DFT results

Task: estimate the r2SCAN meta-GGA result for amorphous Si59Zr22Al19 oxynitride with 59% N (remark: a learned potential made the glass).
Answer: ε(0) 11.735

Q: What does r2SCAN meta-GGA give for amorphous TaTiNbTeOx (Ta:Ti:Nb:Te = 36:29:28:7) (remark: a learned potential made the glass)?
A: The ε(0) is 22.761.

Task: estimate the r2SCAN meta-GGA result for amorphous Si-Mg-O-N (cation ratio Si:Mg = 94:6, N/(N+O) = 0.73) (remark: a learned potential made the glass).
Answer: ε(0) 7.449

Q: What does r2SCAN meta-GGA give for amorphous SnAlMgOx (Sn:Al:Mg = 61:21:18) (remark: a learned potential made the glass)?
A: The ε(0) is 13.739.

Q: What does r2SCAN meta-GGA give for amorphous ZnInMgGaOx (Zn:In:Mg:Ga = 57:29:8:6) (remark: a learned potential made the glass)?
A: The ε(0) is 12.907.

Q: What does r2SCAN meta-GGA give for amorphous HfZrTiAlOx (Hf:Zr:Ti:Al = 55:20:15:10) (remark: a learned potential made the glass)?
A: The ε(0) is 18.814.

Q: What does r2SCAN meta-GGA give for amorphous SiAlCaOx (Si:Al:Ca = 54:30:16) (remark: a learned potential made the glass)?
A: The ε(0) is 6.499.

Task: estimate the r2SCAN meta-GGA result for amorphous B55La36Si9 oxynitride with 23% N (remark: a learned potential made the glass).
Answer: ε(0) 13.002

Task: estimate the r2SCAN meta-GGA result for amorphous ZnSnInGaOx (Zn:Sn:In:Ga = 61:19:11:9) (remark: a learned potential made the glass).
Answer: ε(0) 12.897

Q: What does r2SCAN meta-GGA give for amorphous In-Zn-Ga-O (cation ratio In:Zn:Ga = 38:36:26) (remark: a learned potential made the glass)?
A: The ε(0) is 13.883.

Q: What does r2SCAN meta-GGA give for amorphous zirconium silicon oxide (Zr0.78Si0.22O2) (remark: a learned potential made the glass)?
A: The ε(0) is 19.590.

Q: What does r2SCAN meta-GGA give for amorphous As46Sb18Se36 (remark: a learned potential made the glass)?
A: The ε(0) is 19.614.

Task: estimate the r2SCAN meta-GGA result for amorphous Sn-Zn-In-O (cation ratio Sn:Zn:In = 55:30:15) (remark: a learned potential made the glass).
Answer: ε(0) 15.788

Q: What does r2SCAN meta-GGA give for amorphous hafnium zirconium silicon oxide (Hf0.73Zr0.18Si0.09O2) (remark: a learned potential made the glass)?
A: The ε(0) is 17.406.

Q: What does r2SCAN meta-GGA give for amorphous AlLaZrSiOx (Al:La:Zr:Si = 53:24:17:6) (remark: a learned potential made the glass)?
A: The ε(0) is 15.127.

Q: What does r2SCAN meta-GGA give for amorphous HfSiAlOx (Hf:Si:Al = 70:19:11) (remark: a learned potential made the glass)?
A: The ε(0) is 13.138.